First-principles data

We ran PET-OMAD-S (machine-learned potential) on cubic PtIrSi [F-43m, #216] and found that its compression modulus is 243 GPa. When trigonal CsK2I3 [P-3m1, #164] is calculated with DFT (LDA), the compression modulus is 15 GPa. We ran MACE-MPA-0 (machine-learned potential) on monoclinic Zr2WTiSi4 [Pm, #6] and found that its compression modulus is 155 GPa. We ran DFT-PBEsol on cubic Li2CaSi [F-43m, #216] and found that its compression modulus is 37 GPa. We ran MACE-MPA-0 (machine-learned potential) on triclinic ordered BaZn0.75Hg0.25As [P1, #1] and found that its compression modulus is 35 GPa. When monoclinic BiSbSeTe2 [P2/m, #10] is calculated with DFT (LDA), the compression modulus is 40 GPa. When tetragonal TaNi2Si2 [I4/mmm, #139] is calculated with DFT-r2SCAN, the compression modulus is 219 GPa. We ran DFT-PBEsol on orthorhombic Ga3PAsSb [Imm2, #44] and found that its compression modulus is 67 GPa.